{"compound": "Y2Ni3Cu", "space_group": "P63/mmc, hexagonal", "system": "neutral Y-site vacancy, calculated in a cell of 36 atoms", "method": "PBEsol", "density of states within about 0.4 eV of the Fermi level [states/eV per atom]": 0.626}
{"compound": "Cu2HgSnSe2Te2", "space_group": "C2, monoclinic", "system": "Br on the Se site, 1 in every 8 substituted", "method": "HISS", "density of states within about 0.4 eV of the Fermi level [states/eV per atom]": 0.089}